Computed values

* low-density a-InGaZnO4 (5.24 g/cm³) with interstitial O, at a site where it rests at charge 0 as a peroxide ion, with O bonded to Ga at 1.99 Å, In at 2.21 Å, and O bonded to Zn at 2.07 Å, In at 2.25 Å, Zn at 2.29 Å: r²SCAN (remark: a learned potential made the glass; not checked against measurements, and a related check on crystals missed; a single hole may be bound too weakly; one site in one model; a lower form of another sort isn't counted) (0/1−) level's depth below the conduction band minimum 0.43 eV, (0/1−) level relative to the valence band maximum 0.92 eV